Calculations on ordered Ba0.5Ca2.5GaO (No. 139) with AM05 (remark: doubtful: the cell and its end members may not have kept one structure) yield a mixing enthalpy with respect to Pm-3m Ca3GaO and Pm-3m Ba3GaO of 26.87 meV/atom.